DFT results

Formula; Symmetry; Case; Functional; Remark; Result
ScOBr; P4/nmm; -; r2SCAN; doubtful: two programs disagree under PBEsol; length of lattice vector c 8.636 Å
Ca₃Cu₂Zn₂P₄; P3̄m1; -; WC; -; lowest q = 0 optical phonon frequency ν_opt (minus sign if imaginary) 74.05 cm⁻¹
CaYAg2Ge2; P-3m1; -; r2SCAN; without LO-TO splitting; maximum zone-center phonon frequency (no LO-TO splitting) 200 cm⁻¹
DyCoSi₃; I4mm; -; r2SCAN; -; "density of electronic states g(E) within roughly 0.2 eV on either side of the Fermi level 0.849 states/eV per atom; DOS spin polarization near EF -68.97 %; largest single-site spin moment (m_max) 4.688 μ_B"
chalcopyrite ZnGeN₂; -; -; PBEsol; -; "C13 147.0 GPa; C33 257.3 GPa; C44 141.4 GPa; polycrystalline Poisson's ratio ν (Hill average) 0.273; longitudinal wave velocity of the polycrystalline aggregate 7.159 km/s; polycrystalline shear wave velocity 4.000 km/s"
Zr₂VAl₃; R3̄m; +2.4% uniaxial deformation along [0001]; HSE12s; -; "density of electronic states g(E) within roughly 0.2 eV on either side of the Fermi level 0.428 states/eV per atom; DOS spin polarization near EF 22.85 %; largest single-site spin moment (m_max) 2.314 μ_B; energy difference ΔE with respect to the unstrained lattice 6.599 meV per atom; σ (uniaxial, tension positive) 4.747 GPa"
Au₂AgZn; P4/mmm; -; WC; -; lowest q = 0 optical phonon frequency ν_opt (minus sign if imaginary) 75.40 cm⁻¹
rhombohedral BaBiO3; R-3; +1.5% biaxial strain in the (11-20) plane; HSE03; doubtful: the cells may differ in a second way, such as a distortion that only some of them made, so their differences needn't come from the stated change; calculated smallest valence-to-conduction band gap at the same k-point 1.615 eV
TaFe₂Rh; I4/mmm; at the lattice parameters of CrFe₂Rh; BEEF-vdW; -; magnetic moment per atom 0.99 μ_B/atom
Na2V2Br5Cl; Amm2; -; PBEsol+DMFT; not the ground state; "largest long-lived d-shell local moment in the paramagnetic state 2.964 μ_B; instantaneous d-shell moment (maximum over sites) 3.048 μ_B"
BeAg2SiTe4; I-4; -; PBEsol; doubtful; "direction-averaged optical dielectric constant 11.04; mean phonon thermal conductivity κph at a temperature of 300 K 2.335 W m-1 K-1; κL perpendicular to c at room temperature 2.432 W m-1 K-1; c-axis component of the lattice thermal conductivity tensor at room temperature 2.140 W m-1 K-1; average lattice thermal conductivity of the isotopically pure crystal at room temperature 2.359 W m-1 K-1; long-wavelength refractive index n∞ averaged over polarisation directions 3.322"
Ca₅B₃O₉F; Cm; -; PBEsol; -; low-frequency dielectric constant 11.5